Calculated properties

With r²SCAN on HSE06 geometries, we obtain for a F_O-La_Hf pair in HfO2 [Pca21] (charge +1, spin 1/2, on the O site with 3 Hf at a mean 2.10 Å, about C1 symmetry, nucleus: Hf with 7 O at 2.03 to 2.26 Å, 4.01 Å from the atom with the most spin) (remark: a lower, rearranged state exists; the electron may be partly the host's own; the isotropic part lacks core polarization) an isotropic ¹⁷⁷Hf hyperfine coupling a of 11.0 MHz and an axial ¹⁷⁷Hf hyperfine coupling b (A∥ = a + 2b) of 5.05 MHz.